Calculated properties

Task: estimate the GW (G₀W₀@r²SCAN) result for Cd4Sb2O9 (P-3c1) (start: r²SCAN).
Answer: calculated bandgap energy 2.49 eV

Task: estimate the DFT-r2SCAN result for VCrAl4 (C2).
Answer: ρ 3.90 g/cm3, decomposition energy ΔE_d (compound minus competing phases) 154 meV atom⁻¹, cohesion energy 3.90 eV atom⁻¹ and density of states at the Fermi energy 0.36 per eV per atom